- RhCl(CO)2 adsorbed on Rh(211) precovered with 10.3 B per nm², 1.07 nm² cell: rev-vdW-DF2 (remark: it may split as it lands) Rh–Cl bond length in the adsorbate 2.43 Å